According to r2SCAN+U, Ni2(PO4)F (P-1) has a current spin polarization along the optimal direction of 0.0 %, a largest altermagnetic band splitting of 0.00 eV and an average altermagnetic (AM) splitting of opposite-spin bands of 0.000 eV.

At the r2SCAN level, GdRh (Pm-3m) shows a magnetic moment per atom of 3.5 μ_B/atom. When GdRh (phase not stated) is measured, the saturation moment per atom is 3.3 μB (4.2 K).

At the r2SCAN level, RbMgVO4 (P6_3) shows a density of 3.05 g/cc, an E_hull (compound itself excluded from the hull) of 2 meV/atom and a cohesive energy Ec of 5.32 eV per atom.

At the r2SCAN+U level, Li2NiMnO4 (Imma) shows a theoretical smallest direct band-gap energy Eg,dir of 1.48 eV.

At the HSE06 level, CsAgCl2 (P4/mbm) shows a theoretical band gap Eg of 3.5 eV. In experiments on CsAgCl2 (Cmcm), the optical gap is 4.38 eV (powder, indirect, microcrystals grown with NaCl additive (Na/Ag = 0.5), Tauc plot).

At the r2SCAN level, NaGe2N3 (Cm) shows a density of 4.77 g/cc, an E_hull (compound itself excluded from the hull) of 31 meV/atom and a cohesive energy Ec of 4.18 eV per atom.

At the r2SCAN+rVV10 level, Sr(OH)2·H2O (Pc) shows a magnetic moment per atom of 0.0 μ_B/atom.

According to r2SCAN, RbCoFeF7 (P4mm) has an enthalpy of formation of -2.6 eV per atom.

At the an optimally tuned hybrid (PBE-based) level, LuOCl (Pmmn) shows an optimally tuned αSR of 44.8 % and a spatial spread of the Wannier orbital on which the hybrid functional is tuned of 1.37 Å².

At the PBE+D3 level, CH4O2Se (P-1) shows a density of 2.46 g/cc.

At the r2SCAN+rVV10 level, RbAlS2 (Fddd) shows an enthalpy of formation of -1.5 eV per atom.

According to LDA, LaZnSn (P-6m2) (compare: structure) has a LDA equilibrium volume of 24.63 Å³/atom and a formation energy in the local density approximation of -0.657 eV per atom.

According to HSE06, LuCu2ScS4 (Pmc2_1) has a theoretical smallest direct band-gap energy Eg,dir of 2.00 eV.

According to r2SCAN+rVV10, CsAgSiCl6 (P21) has a density of 3.18 g/cc, an E_hull (compound itself excluded from the hull) of 16 meV/atom and a cohesive energy Ec of 3.34 eV per atom.

According to r2SCAN+rVV10, ScHBrCl (P6_3mc) has a density of 3.72 g/cc, an E_hull (compound itself excluded from the hull) of 4 meV/atom and a cohesive energy Ec of 4.05 eV per atom.

At the r2SCAN+rVV10 level, NaLiCoS2 (P3m1) shows a density of 2.93 g/cc, an E_hull (compound itself excluded from the hull) of 3 meV/atom and a cohesive energy Ec of 3.82 eV per atom.